First-principles data

compound; symmetry; method; DOS within ~0.4 eV of EF [states/eV per atom]
Ta5P6; P63/mcm; revPBE; 0.416